Computed values

DFT-r2SCAN run on Cr₃NiSi₄ in No. 146 finished: ρ_calc = 5.67 g/cm^3, ΔE vs. competing phases = 96 meV atom⁻¹, cohesive energy of the solid = 4.45 eV/atom, total DOS at the Fermi energy = 0.39 per eV per atom
DFT-r2SCAN run on Ti₅Mn₄ in No. 164 finished: ρ_calc = 5.73 g/cm^3, ΔE vs. competing phases = 10 meV atom⁻¹, cohesive energy of the solid = 4.14 eV/atom, total DOS at the Fermi energy = 0.83 per eV per atom
DFT-r2SCAN run on NaTaN₂ in No. 166 finished: ρ_calc = 8.10 g/cm^3, ΔE vs. competing phases = -166 meV atom⁻¹, cohesive energy of the solid = 5.77 eV/atom
DFT-r2SCAN run on YRh₂Pt₄AuAl₄ in No. 139 finished: ρ_calc = 12.58 g/cm^3, cohesive energy of the solid = 5.71 eV/atom, total DOS at the Fermi energy = 0.232 per eV per atom
r2SCAN+rVV10 run on Hf₂CO₂ in No. 12 finished: ρ_calc = 10.86 g/cm^3, ΔE vs. competing phases = 227 meV atom⁻¹, cohesive energy of the solid = 7.90 eV/atom
DFT-r2SCAN run on ScW2 in Fd-3m finished: ρ_calc = 12.42 g/cm^3, cohesive energy of the solid = 6.57 eV/atom, total DOS at the Fermi energy = 1.033 per eV per atom
r2SCAN+rVV10 run on SnSi₂O₅ in No. 33 finished: ρ_calc = 3.81 g/cm^3, ΔE vs. competing phases = 56 meV atom⁻¹, cohesive energy of the solid = 6.02 eV/atom
DFT-r2SCAN run on Au₂InSn₂Si₃ in No. 164 finished: ρ_calc = 7.64 g/cm^3, ΔE vs. competing phases = 57 meV atom⁻¹, cohesive energy of the solid = 3.78 eV/atom, total DOS at the Fermi energy = 0.28 per eV per atom
DFT-r2SCAN run on FeAgAl₂ in No. 225 finished: ρ_calc = 6.38 g/cm^3, ΔE vs. competing phases = 135 meV atom⁻¹, cohesive energy of the solid = 3.74 eV/atom, total DOS at the Fermi energy = 0.29 per eV per atom
DFT-r2SCAN run on MnPd₄Pt₄ in No. 139 finished: ρ_calc = 15.49 g/cm^3, ΔE vs. competing phases = 20 meV atom⁻¹, cohesive energy of the solid = 4.93 eV/atom, total DOS at the Fermi energy = 0.99 per eV per atom
DFT-r2SCAN run on TiMoN₂ in No. 194 finished: ρ_calc = 7.27 g/cm^3, cohesive energy of the solid = 6.09 eV/atom, total DOS at the Fermi energy = 0.434 per eV per atom
DFT-r2SCAN run on Nb₂FeCo in No. 3 finished: ρ_calc = 8.45 g/cm^3, ΔE vs. competing phases = 38 meV atom⁻¹, cohesive energy of the solid = 5.64 eV/atom, total DOS at the Fermi energy = 0.85 per eV per atom